Simulation summary

Compound  Symmetry  Case  Functional  Result
Rh$_2$RuTa  Cmcm  -  rVV10  energy of formation -0.44 eV/atom
half-Heusler TiPtGe  F-43m  -  DD-RSH-CAM  calculated widest gap near the Fermi level 1.393 eV; calculated gap between filled and empty levels 1.393 eV
CuMgP  P6$_3$/mmc  gallium substituting for magnesium, 1 in every 24 substituted  DFT (r2SCAN)  lattice constant a 3.897 Å; lattice constant c 7.105 Å; mean distance from the doped site to its 12 nearest neighbours 2.928 Å; change in volume per atom 0.621 %
Al$_4$Co$_3$(11$\bar{2}$0) slab  R3m  film thickness 5.4 Å  hybrid DFT (HSE06)  density of states within about 0.2 eV of the Fermi level 0.211 states/eV per atom; spin polarisation near the Fermi level 27.99 %; largest spin moment on one atom 2.042 μB